Computed values

## Zr2Pd2Sn (#127)
PBEsol results
ρ: 9.053 g/cc
mean nearest-neighbour distance: 2.745 Å
a-axis lattice constant: 7.432 Å
lattice parameter c: 3.414 Å
average distance from the Zr site to its 6 nearest neighbors: 2.786 Å

## Na2Ga2GeSn (#187)
r2SCAN results
ρ: 4.970 g/cc
mean nearest-neighbour distance: 2.856 Å
a-axis lattice constant: 4.833 Å
lattice parameter c: 6.222 Å
average distance from the Ga site to its 3 nearest neighbors: 2.790 Å

## MgZr3Ir2NiIn2 (#38)
r2SCAN results
ρ: 9.759 g/cc
mean nearest-neighbour distance: 2.682 Å
a-axis lattice constant: 3.447 Å
length of lattice vector b: 12.95 Å
lattice parameter c: 7.402 Å
average distance from the In site to its 2 nearest neighbors: 2.561 Å

## ScSe (scandium monoselenide) (#194)
PBEsol results
ρ: 5.185 g/cc
mean nearest-neighbour distance: 2.711 Å
a-axis lattice constant: 3.726 Å
lattice parameter c: 6.602 Å
average distance from the Se site to its 6 nearest neighbors: 2.711 Å